Calculated properties

DFT (r2SCAN) predicts that CrZrV2O6 (R3) has an energy above competing phases of 37 meV/atom. PBEsol+U predicts that rhombohedral bismuth ferrite (R3c, No. 161) (remark: without LO-TO splitting) has a highest zone-center phonon frequency of 620 cm⁻¹. When BiFeO3 (R3c) is measured, the highest zone-centre phonon is 525 cm⁻¹ (rhombohedral R3c, bulk sample, E mode, Raman spectroscopy). r2SCAN+U predicts that tetragonal Cr₂RuO₆ (P4₂/mnm, No. 136) has a largest atomic moment of 2.03 μB, a magnetisation of 0.26 T, a size of the spin polarisation at Fermi level of 100 % and a lead of parallel spins over the best other order of -121 meV per magnetic atom. DFT (r2SCAN) gives monoclinic Sr₂YbNb₄O₈Te (P2₁/m, No. 11) (temperature: 300) a lattice thermal conductivity along c at 300 K by the Boltzmann equation in r2SCAN of 1.91 W/(m K). DFT (PBEsol) predicts that tetragonal ScHfN₂ (P4/mmm, No. 123) has a resistivity at 300 K of a square wire 8 nm wide of 17.6 μΩ cm. hybrid DFT (HSE06) predicts that HgGe2Si2O7 (P-1) has a formation energy of -2.0 eV per atom. phonons at Γ and the response to a field (r2SCAN+rVV10) predicts that trigonal GaGe₂SbTe₆ (P312, No. 149) has a static permittivity, as AMSET was given it of 31.4 and a polar phonon's effective energy of 16 meV. HSE06 with spin-orbit coupling predicts that PbCO3 (P63mc) has an excess of the least direct gap over the band gap with spin-orbit coupling in HSE06 of 0.09 eV, a valley splitting of the valence edge in HSE06 of 11 meV and a share of Rashba's pattern in the conduction edge's spins in HSE06 of 100 %. DFT (r2SCAN) predicts that a (010) slab of orthorhombic LiGaAl₃P₃S₂ (Cmc2₁, No. 36) has a surface energy of 0.2 J/m². revTPSS gives monoclinic Sc₄ZrAu₅ (C2/m, No. 12) a density of 10.88 g/cm³ and a states at Fermi level of 0.88 per eV per atom. DFT (r2SCAN) predicts that AgBiP2Se6 (R3) has a density of 5.21 g/cm³, an energy above competing phases of -20 meV/atom and a cohesive energy of 2.96 eV/atom. hybrid DFT (HSE06) predicts that Mg3Al2Sb4 (P-3m1) has a volume of 28 Å³ per atom. B3LYP gives NaLiAlBTe4 (I-4) a volume of 29 Å³ per atom. r2SCAN+rVV10 gives tetragonal Ga₂SnTe (I4̄2d, No. 122) a net magnetic moment of 0.0 μB per atom. DFT (r2SCAN) gives tetragonal CuAlSi₂P₄ (I4̄, No. 82) a shear modulus of 62 GPa and a Young's modulus of 156 GPa. DFT (r2SCAN) gives the (211) surface of Cs2PaUO6 (Fm-3m) a surface energy of 0.9 J/m². r2SCAN+U predicts that monoclinic Ta₅V₇O₂₄ (Pm, No. 6) has a shear modulus of 99 GPa and a Young's modulus of 259 GPa. phonons at Γ and the response to a field (r2SCAN) gives half-Heusler FeTiTe (temperature: 300, bands: hse06, carriers: holes, doping: 19) a static permittivity, as AMSET was given it of 35.4 and a polar phonon's effective energy of 45 meV. hybrid DFT (HSE06) gives BaCu2SnTe4 (P3121) a theoretical band gap of 0.9 eV. a photodiode's simulation (drift-diffusion, with HSE06's gap and AMSET on r2SCAN's bands) gives orthorhombic HgZn₂Te₃ (Cmc2₁, No. 36) a photodiode bandwidth of 16.47 GHz, a bandwidth-efficiency product of 16.47 GHz, a saturation current density of 1473.2 A/cm² and a quantum efficiency at 670 nm of 100 %. r2SCAN's bands fitted to HSE06's (with spin-orbit coupling) predicts that tetragonal Ir₂HgZnIn₄ (P4₂/m, No. 84) (temperature: 600, bands: hse06, carriers: holes, doping: 19) has a band gap of the bands used, in HSE06 with spin-orbit coupling of 0.33 eV. r2SCAN+rVV10 predicts that triclinic Zn₁₂GaAl₃Sb₈Te₁₀ (P1, No. 1) has a volume of 29 Å³ per atom. r2SCAN+rVV10 gives a (110) slab of monoclinic Cs₃TaSb₈ (C2, No. 5) (remark: may be polar) a surface energy of 0.2 J/m². DFT (r2SCAN) gives monoclinic AlWO₄ (C2/m, No. 12) (temperature: 300) a lattice thermal conductivity in its best direction at 300 K by the Boltzmann equation in r2SCAN of 45.01 W/(m K), a mean lattice thermal conductivity with one isotope of each element at 300 K by the Boltzmann equation in r2SCAN of 33.09 W/(m K), a share of the heat-carrying phonons' scattering that is by four-phonon collisions at 300 K by the Boltzmann equation in r2SCAN of 2.5 %, a free path beyond which half of the heat is carried at 300 K by the Boltzmann equation in r2SCAN of 72.5 nm, a lattice thermal conductivity along a at 300 K by the Boltzmann equation in r2SCAN of 25.46 W/(m K) and a lattice thermal conductivity along b at 300 K by the Boltzmann equation in r2SCAN of 45.01 W/(m K). hybrid DFT (HSE06) gives B2SeS (P-3m1) a theoretical band gap of 2.7 eV. r2SCAN+D4 gives trigonal TiNb₂ (P3̄m1, No. 164) a shear modulus of 37 GPa and a Young's modulus of 103 GPa. DFT (r2SCAN) predicts that triclinic Li₂MgHfNb₂W₃O₁₈ (P1, No. 1) has an electronic permittivity of 4.84, a lowest optical vibration at Γ of 80 cm⁻¹, a highest vibration at Γ, with the longitudinal shift of 977 cm⁻¹ and a mean frequency of the polar vibrations of 178 cm⁻¹. DFT (r2SCAN) gives LuHf3C4 (Cmmm) a density of 12.22 g/cm³, a cohesive energy of 7.62 eV/atom and a states at Fermi level of 0.264 per eV per atom. DFT (r2SCAN) gives NaZn9Ga2 (I41/amd) a logarithmic mean energy of the phonons that couple in r2SCAN of 9.7 meV, a London penetration depth without defects in r2SCAN of 52 nm, a coherence length without defects in r2SCAN of 1015 nm and a product of λ and the phonons' mean square energy in r2SCAN of 91 meV². r2SCAN+rVV10 predicts that orthorhombic NdSbSe (Pnma, No. 62) has a formation energy of -1.5 eV per atom. r2SCAN+U gives cubic LiCo₄GaO₈ (F4̄3m, No. 216) a shear modulus of 97 GPa and a Young's modulus of 252 GPa. DFT (r2SCAN) predicts that tetragonal Ba₄HgAl₆O₁₄ (I4̄2m, No. 121) has a bulk modulus of 91 GPa.